- MgPt2V [P4/mmm, No. 123]: r²SCAN mean net atomic charge of Mg from Bader analysis 1.60 e, mean net atomic charge of V from Bader analysis 1.23 e, mean net atomic charge of Pt from Bader analysis -1.41 e
- CrNi12Si3 [P4/mmm, No. 123]: r²SCAN mean net atomic charge of Cr from Bader analysis 0.87 e, mean net atomic charge of Ni from Bader analysis -0.18 e, mean net atomic charge of Si from Bader analysis 0.44 e
- LaN2OW [P21/c, No. 14]: r²SCAN mean net atomic charge of La from Bader analysis 2.03 e, mean net atomic charge of W from Bader analysis 2.45 e, mean net atomic charge of O from Bader analysis -1.36 e, mean net atomic charge of N from Bader analysis -1.56 e
- D019 Mg3Y: r²SCAN mean net atomic charge of Y from Bader analysis 1.03 e, mean net atomic charge of Mg from Bader analysis -0.34 e
- Mg4Pt7Si6 [Im-3m, No. 229]: r²SCAN mean net atomic charge of Mg from Bader analysis 1.67 e, mean net atomic charge of Pt from Bader analysis -1.53 e, mean net atomic charge of Si from Bader analysis 0.67 e
- CoCs2F6K [Immm, No. 71]: r2SCAN+U mean net atomic charge of Cs from Bader analysis 0.92 e, mean net atomic charge of K from Bader analysis 0.89 e, mean net atomic charge of Co from Bader analysis 1.99 e, mean net atomic charge of F from Bader analysis -0.79 e
- Co2NiPdN [P4/mmm]: r²SCAN mean net atomic charge of Co from Bader analysis 0.70 e, mean net atomic charge of Ni from Bader analysis 0.47 e, mean net atomic charge of Pd from Bader analysis -0.49 e, mean net atomic charge of N from Bader analysis -1.37 e
- K2AgCl3F [Immm]: r2SCAN+rVV10 mean net atomic charge of K from Bader analysis 0.87 e, mean net atomic charge of Ag from Bader analysis 0.97 e, mean net atomic charge of Cl from Bader analysis -0.67 e, mean net atomic charge of F from Bader analysis -0.70 e
- GeI3Br4 [Amm2]: r2SCAN+rVV10 mean net atomic charge of Ge from Bader analysis 1.52 e, mean net atomic charge of I from Bader analysis 0.02 e, mean net atomic charge of Br from Bader analysis -0.39 e
- FeNNi2Pt [P4/mmm, No. 123]: r²SCAN mean net atomic charge of Fe from Bader analysis 1.06 e, mean net atomic charge of Ni from Bader analysis 0.55 e, mean net atomic charge of Pt from Bader analysis -0.84 e, mean net atomic charge of N from Bader analysis -1.31 e
- FeGe2 [C2/m]: r²SCAN mean net atomic charge of Fe from Bader analysis 0.01 e, mean net atomic charge of Ge from Bader analysis 0.00 e
- GdInTe2 [R-3m, No. 166]: r2SCAN+rVV10 mean net atomic charge of Gd from Bader analysis 1.71 e, mean net atomic charge of In from Bader analysis 0.56 e, mean net atomic charge of Te from Bader analysis -1.14 e
- Ca3Mo2O14Si4 [C2/c, No. 15]: r2SCAN+U mean net atomic charge of Ca from Bader analysis 1.65 e, mean net atomic charge of Mo from Bader analysis 1.95 e, mean net atomic charge of Si from Bader analysis 3.31 e, mean net atomic charge of O from Bader analysis -1.58 e
- Al8RhSc2 [P4/mmm, No. 123]: r²SCAN mean net atomic charge of Sc from Bader analysis 1.30 e, mean net atomic charge of Rh from Bader analysis -4.49 e, mean net atomic charge of Al from Bader analysis 0.24 e
- ordered TiFeRhIn0.5Al0.5 [P-4m2, No. 115]: r²SCAN mean net atomic charge of Ti from Bader analysis 1.38 e, mean net atomic charge of Fe from Bader analysis -0.41 e, mean net atomic charge of Rh from Bader analysis -1.82 e, mean net atomic charge of In from Bader analysis 0.05 e, mean net atomic charge of Al from Bader analysis 1.63 e
- Sc10Sb3Te3 [P-62m]: r²SCAN mean net atomic charge of Sc from Bader analysis 1.22 e, mean net atomic charge of Sb from Bader analysis -2.19 e, mean net atomic charge of Te from Bader analysis -1.88 e
- Cu3FePd12 [P4/mmm, No. 123]: r²SCAN mean net atomic charge of Fe from Bader analysis 0.87 e, mean net atomic charge of Pd from Bader analysis -0.15 e, mean net atomic charge of Cu from Bader analysis 0.31 e
- C5H9ClN6O2 [P21, No. 4]: r2SCAN+rVV10 mean net atomic charge of C from Bader analysis 0.73 e, mean net atomic charge of H from Bader analysis 0.31 e, mean net atomic charge of O from Bader analysis -0.44 e, mean net atomic charge of N from Bader analysis -0.80 e, mean net atomic charge of Cl from Bader analysis -0.76 e
- IrLaZn11 [C2/m, No. 12]: r²SCAN mean net atomic charge of La from Bader analysis 1.43 e, mean net atomic charge of Ir from Bader analysis -1.25 e, mean net atomic charge of Zn from Bader analysis -0.02 e
- CaFeLaMoO6 [Pc, No. 7]: r2SCAN+U mean net atomic charge of Ca from Bader analysis 1.61 e, mean net atomic charge of La from Bader analysis 2.15 e, mean net atomic charge of Fe from Bader analysis 1.89 e, mean net atomic charge of Mo from Bader analysis 2.33 e, mean net atomic charge of O from Bader analysis -1.33 e
- O4Rb2TaTl [I-4, No. 82]: r²SCAN mean net atomic charge of Rb from Bader analysis 0.86 e, mean net atomic charge of Tl from Bader analysis 0.73 e, mean net atomic charge of Ta from Bader analysis 2.73 e, mean net atomic charge of O from Bader analysis -1.29 e
- SrNi2(AsO4)2·2H2O [C2/m, No. 12]: r2SCAN+U mean net atomic charge of Sr from Bader analysis 1.70 e, mean net atomic charge of Ni from Bader analysis 1.40 e, mean net atomic charge of H from Bader analysis 0.64 e, mean net atomic charge of As from Bader analysis 2.82 e, mean net atomic charge of O from Bader analysis -1.27 e
- Au6BaSn4 [P-6, No. 174]: r²SCAN mean net atomic charge of Ba from Bader analysis 1.38 e, mean net atomic charge of Au from Bader analysis -0.65 e, mean net atomic charge of Sn from Bader analysis 0.64 e
- In3Ga2Sn2 [C2/m]: r²SCAN mean net atomic charge of In from Bader analysis 0.14 e, mean net atomic charge of Ga from Bader analysis -0.11 e, mean net atomic charge of Sn from Bader analysis -0.10 e
- Cr2FeO8Tl [C2/m, No. 12]: r2SCAN+U mean net atomic charge of Tl from Bader analysis 0.92 e, mean net atomic charge of Fe from Bader analysis 2.03 e, mean net atomic charge of Cr from Bader analysis 2.21 e, mean net atomic charge of O from Bader analysis -0.92 e
- Th2OsInPb [P21/m]: r²SCAN mean net atomic charge of Th from Bader analysis 1.49 e, mean net atomic charge of Os from Bader analysis -2.11 e, mean net atomic charge of In from Bader analysis -0.19 e, mean net atomic charge of Pb from Bader analysis -0.68 e
- Ag4FS2 [Cmcm, No. 63]: r²SCAN mean net atomic charge of Ag from Bader analysis 0.53 e, mean net atomic charge of S from Bader analysis -0.66 e, mean net atomic charge of F from Bader analysis -0.78 e
- Li4GeTcO6 [C2]: r²SCAN mean net atomic charge of Li from Bader analysis 0.90 e, mean net atomic charge of Ge from Bader analysis 2.47 e, mean net atomic charge of Tc from Bader analysis 2.05 e, mean net atomic charge of O from Bader analysis -1.35 e
- MgCd2PuO6 [R3]: r2SCAN+U mean net atomic charge of Mg from Bader analysis 1.77 e, mean net atomic charge of Cd from Bader analysis 1.32 e, mean net atomic charge of Pu from Bader analysis 2.66 e, mean net atomic charge of O from Bader analysis -1.18 e
- BaRhAs2 [Cmcm]: r²SCAN mean net atomic charge of Ba from Bader analysis 1.29 e, mean net atomic charge of Rh from Bader analysis -0.35 e, mean net atomic charge of As from Bader analysis -0.47 e
- IrMnNbNi [Pmmm, No. 47]: r²SCAN mean net atomic charge of Nb from Bader analysis 1.23 e, mean net atomic charge of Mn from Bader analysis 0.49 e, mean net atomic charge of Ni from Bader analysis -0.37 e, mean net atomic charge of Ir from Bader analysis -1.35 e
- Ga5In [Cmmm, No. 65]: r²SCAN mean net atomic charge of In from Bader analysis 0.19 e, mean net atomic charge of Ga from Bader analysis -0.04 e